Simulation summary

Ge_3≡Ge• with added SH near the interface of Al₂O₃ on Ge(001), 0.5 Å into the Ge from interface 2, the lower (001) face of Ge against Al2O3 by HISS (remark: one site in one model; shallow levels aren't counted; a lower structure may be missing) => defect charge stable across the Ge bandgap 0.00 e
a Ge dangling bond (backed by three O) with Al in place of the Ge near the interface of GeO2 on Ge(001), 3.6 Å into the amorphous GeO2 from interface 2 by r²SCAN (remark: one site in one model; shallow levels aren't counted; includes a wider rearrangement of the stack) => defect charge stable across the Ge bandgap 0.00 e